First-principles data

r2SCAN predicts that La4ZrSc3Bi2Sb2 in C2 has a N(E) within ~0.4 eV of EF of 1.254 states/eV per atom. r2SCAN predicts that ordered Zn0.5Cd0.5SnO3 in R3 has an aggregate shear-wave velocity VS of 3.361 km/s and a θD^el of 490.7 K.